Simulation summary

According to r²SCAN+rVV10, barium-doped tetragonal ZrO$_2$ (space group P42/nmc) with Ba on 3.12% of its cation sites and compensating vacancies on 1.56% of its O sites (in-plane lattice fixed to the polar phase's (111) plane at -2% biaxial strain, most stable orientation of this phase, one Zr$_{31}$BaO$_{63}$ special quasirandom structure) (remark: not checked against measurements; the tetragonal cell is distorted, and is tetragonal only on average) has a shortest axis of the pseudocubic unit cell of 5.102 Å, a median of the three pseudocubic lattice parameters of 5.106 Å and a longest pseudocubic lattice parameter of 5.226 Å.

According to ωB97X-D3(BJ), the transition state for protolytic elimination of HCl from WCl$_5$ + (CH$_3$)$_3$CNH$_2$ to form W((CH$_3$)$_3$CNH)Cl$_4$ in the gas phase (on the doublet potential energy surface) has an absolute value of the imaginary frequency of 511 cm-1, a Hirshfeld group charge Q of the atoms originating from the first reactant of -0.10 e and a total spin population on the atoms of the first reactant of 0.99.

According to PBEsol ΔSCF on r²SCAN+rVV10 geometries, a C atom (in C4H9Cl2HfO; bonded to 3 H and C; one of 3 alike) of the adsorbed product of the step O-HfCl3* + tBuOH → O-HfCl2(OtBu)* + HCl (earlier: HfCl4 binds at O-H and loses Cl as HCl) on (101) face of alpha-cristobalite SiO$_2$ carrying 4.9 hydroxyls per square nanometre as single silanols (at a coverage of 0.61/nm²) (remark: its lab check passed, but had no case like this; the product may have lower forms) has a C 1s core-electron binding energy (CEBE) from the adsorbate-free substrate's vacuum level on a scale anchored to one measured line of 290.10 eV.

At the harmonic transition-state theory on RPBE//rev-vdW-DF2 level, cyclo[CCH$_2$CH$_2$CCHCH$_2$CH$_2$CH]* + O* → cyclo[CCCH$_2$CH$_2$CCHCH$_2$CH$_2$]* + OH* on Ir(211) (remark: a much lower path may exist) shows a log10 of the site-normalized forward rate constant in s⁻¹ at unit coverages, 200 °C of -9.1, a log10 of the site-normalized forward rate constant in s⁻¹ at unit coverages, 300 °C of -5.2, a log10 of the site-normalized forward rate constant in s⁻¹ at unit coverages, 400 °C of -2.5 and a 300 °C reverse rate constant per site at unit coverages, log10(k/s⁻¹) of -10.6.

According to HSE06-D3(BJ) on r²SCAN+rVV10 geometries, one HF molecule on free-standing monolayer h-BN with a ten-atom hole (two fused rings) whose 8 rim atoms each carry one H (the relaxed defect's two sides differ, and one is called the upper) (remark: r2SCAN+rVV10 missed its lab check on the few such cases measured; partly strain, at r2SCAN+rVV10's lattice constant; only a gas that has settled in a well meets a barrier) has a saddle-point energy for passage through the sheet, referenced to the gas phase of -0.201 eV.

According to r²SCAN+rVV10, the reaction Si-N + H2O → Si-OH + H-N of one molecule with one Si-N bond in Hf$_2$Si$_2$O$_5$N$_2$ in the amorphous state (at one 1.69 Å bond picked for a low transition state, with the attacked Si bonded to 3 O and 1 N, and the leaving N to 1 Si and 3 Hf at angles of 95°, 97° and 138° to the bond, before the molecule comes) (remark: a learned potential made the glass) has a partial charge of the attacked silicon from Bader analysis of 3.18 e and a Bader charge of the leaving nitrogen of -1.96 e.

At the detailed balance with unit sticking on optB88-vdW//rev-vdW-DF2 level, SiCl$_3$F(ads) on Mo$_3$Si(110) with Si termination (remark: the same calculation in rev-vdW-DF2 missed its lab check on binding energies) shows a desorption rate constant at 200 °C, log10(k/s⁻¹) of 11.2, a desorption rate constant at 300 °C, log10(k/s⁻¹) of 11.9 and a desorption rate constant at 400 °C, log10(k/s⁻¹) of 12.4.

According to r2SCAN, hexagonal YAgSn (#186) (r2SCAN-relaxed structure) has an areal ballistic conductance for transport normal to the (0001) plane of 0.0627 ×10¹⁵ S/m², an areal ballistic conductance for transport normal to the (10$\bar{1}$0) plane of 0.100 ×10¹⁵ S/m², an areal ballistic conductance for transport normal to the (11$\bar{2}$0) plane of 0.103 ×10¹⁵ S/m² and an areal ballistic conductance for transport normal to the (10$\bar{1}$1) plane of 0.0942 ×10¹⁵ S/m².

At the PBE0-D3(BJ)//ωB97X-D3(BJ) level, dissociative electron attachment to gas-phase GeH$_2$(GeH$_3$) producing GeH$_2$⁻ and GeH$_3$ (remark: not checked against measurements) shows a thermodynamic threshold energy at 0 K of 0.86 eV.

At the HSE06 on r²SCAN geometries level, an O atom (bonded to 1 In and 2 Ga; 3.19 Å from the defect) at an O vacancy holding one H (charge +1; as H on metal; the missing O was bonded to 1 In and 2 Ga; nearest metals Ga at 1.8 Å, In at 2.2 Å, Ga at 2.3 Å, Ga at 3.4 Å and Ga at 3.7 Å) in indium gallium oxide (amorphous, 1 In per 5 Ga) (remark: such values missed their lab check; a learned potential made the glass) shows a NQCC C_Q for ¹⁷O of 3.61 MHz.

At the ωB97M-V//ωB97X-D3(BJ) level, the gas-phase dissociation ZnH(OMe) → Zn(OMe) + H (remark: not checked against measurements) shows a bond dissociation energy at 0 K of 3.48 eV.

At the rev-vdW-DF2 level, the surface reaction AlCl(ads) + H(ads) → Al(ads) + HCl(ads) on Mo(110) (remark: this method missed its lab check; a lower path, on which other bonds change too, may exist; a much lower path may exist) shows an E$_{act}$ vs. separately adsorbed reactants of 3.41 eV.

At the a mean-field microkinetic model on optB88-vdW//rev-vdW-DF2 (worse than guessing on published processes) level, thermal ALD of NiSi2 on Si-terminated NiSi2(111) from Ni(dmap)2, then Si3H8 (doses: 10 Pa for 2 s then 100 Pa for 10 s, with 5 s purges, dmap: 1-dimethylamino-2-propoxide) (remark: this model missed its lab check; growth from the precursor alone may be false; the model has no sink for the precursor's carbon, so any that stays limits growth; saturation is unsure, as dense layers rebuild the surface; no growth of NiSi2, with solid SiO2 favoured; that may be false, as this functional puts deposition too far uphill) shows a net per-cycle Ni growth at 100 °C of 0.00 atoms/nm², a net per-cycle Si growth at 100 °C of 0.00 atoms/nm², a net per-cycle Ni growth at 200 °C of 0.00 atoms/nm², a net per-cycle Si growth at 200 °C of 0.00 atoms/nm², a net per-cycle Ni growth at 400 °C of 0.00 atoms/nm² and a net per-cycle Si growth at 400 °C of 0.0056 atoms/nm².

At the RPBE on rescaled r²SCAN geometries level, an isolated 1.17 nm thick (110) slab of cubic Ta (#229) (5 atomic planes, ordered array of 6.5 O adatoms per nm² on the upper surface, at 300 K, current flow in the [1$\bar{1}$$\bar{1}$] direction) (remark: not checked against measurements) shows a Sharvin conductance per unit width with E$_F$ shifted by -0.2 eV of 15.6 G₀/nm, a Sharvin conductance per unit width with E$_F$ shifted by -0.1 eV of 15.3 G₀/nm, a Sharvin conductance per unit width with E$_F$ shifted by +0.1 eV of 14.4 G₀/nm and a Sharvin conductance per unit width with E$_F$ shifted by +0.2 eV of 14.0 G₀/nm.

At the HSE06 level, migration of the Sn$_\text{Hf}$–V$_\text{Hf}$ pair in monoclinic HfO$_2$ (path: the lowest for long-range travel along one line, charge -4) (remark: not checked against measurements) shows an activation energy for migration of 2.84 eV.

According to CCSD(T)//PBE0-D3(BJ), the gas-phase reaction ZnMe(OtBu) → ZnMe(OH) + Me2C=CH2 (remark: not checked against measurements) has a reaction enthalpy at 298 K of 60.9 kJ/mol.

At the scalar-relativistic r²SCAN level, the magnesium–niobium neutral-atom pair in isolation (projectile: Nb, target: Mg at rest, energy: lab frame, scattering: classical, potential: repulsive part, state: lowest found) (remark: not checked against measurements) shows a nuclear stopping cross section at 482 eV of 588 eV Å², a nuclear stopping cross section at 1447 eV of 980 eV Å², a nuclear stopping cross section at 4823 eV of 1580 eV Å² and a nuclear stopping cross section at 14468 eV of 2230 eV Å².

At the HSE06-D3//r²SCAN+rVV10 level, atomic F adsorbed on GaAs(100)-(2×2), ending in As dimers with one H each (surface coverage 0.78 /nm²) (remark: not checked against measurements; the program warned about an electronic state; a self-trapped state could be lower; the gap nearly closes, so it's sensitive to the cell and method) shows an E$_{ad}$ (negative values indicate attraction to the surface) of -2.66 eV and an adsorption energy referenced to half a gas-phase F$_2$ molecule of -1.89 eV.

According to HSE06-D3(BJ)//r²SCAN+rVV10 with a CCSD(T) cluster correction, the etch step H2O2(g) → H2O (near the surface, with no covalent bond to it) + O (on the site's own Si and its neighbour Si), with the surface's Si-Si parted (the first reaction of H2O2 near the Si-Si back bond of (*O)(*Si)(*SiH)SiH; O inserted in one of its back bonds) on (2×1) Si(100) with H on every dimer atom, one each (cell area 1.18 nm²) (remark: not checked against measurements) has an adsorption energy before reaction (negative if bound) of -0.32 eV and a ΔE$_{rxn}$ (separated reactants → product) of -5.97 eV.

According to r²SCAN+rVV10, tetrakis(dimethylamido)titanium adsorbed on a full inhibitor layer of acetylacetone (enol) (bound by Hacac → C5H7O2* + ½ H2; 2.5 per nm²), less one molecule per cell, on clean ruthenium (0001) surface (supercell area of 1.57 nm²) (remark: not checked against measurements) has an energy of molecular adsorption, with negative values meaning bound of -1.00 eV.

According to r²SCAN+rVV10, gadolinium-doped tetragonal HfO$_2$ (space group P42/nmc) with Gd on 12.5% of its cation sites and compensating vacancies on 3.12% of its O sites (in-plane lattice fixed to the polar phase's (111) plane at -2% biaxial strain, most stable orientation of this phase, one Hf$_{28}$Gd$_4$O$_{62}$ special quasirandom structure) (remark: the tetragonal cell is distorted, and is tetragonal only on average) has a mass density ρ of 10.337 g/cm³ and an effective infrared-active mode frequency of 247 cm-1.

At the r²SCAN+rVV10 level, the reaction 1/2 H2(g) → H(surface) on initially bare InP(110), after adsorbing 1.4 H per nm² (1.47 nm² cell) (remark: this method missed its lab check on metals) shows a cumulative average reaction energy up to this coverage, starting from zero of -0.15 eV.

According to HSE06 (partly with r²SCAN force constants) + T-matrix and Boltzmann transport, Be on Al's site in zinc-blende AlP (F-43m) (charge -1, no free-carrier scattering, 1e20 defects/cm³) (remark: the same calculation in r2SCAN missed its lab check on dopants that give free carriers) has a lattice thermal conductivity at 300 K with defect scattering from the mass difference only of 88.9 W/m·K.

At the r2SCAN level, a Ga atom (bonded to 4 O; 3.98 Å from the defect) at an O vacancy (charge +2; the missing O was bonded to 1 In and 2 Ga; nearest metals In at 2.0 Å, Ga at 2.6 Å, Ga at 2.7 Å, Zn at 3.1 Å and Zn at 3.3 Å) in amorphous In-Ga-Zn oxide (In:Ga:Zn = 2:1:1) (remark: not checked against measurements; a learned potential made the glass; without the cell's charged background, about 0.2 eV higher per unit of positive charge; with the core hole its sign may differ) shows a Ga 1s binding energy shift in the initial-state approximation, relative to the Ga mean in the pristine film of -0.06 eV and an initial-state Ga 1s core-level shift (CLS) from the same atom's binding energy in the pristine structure of 0.29 eV.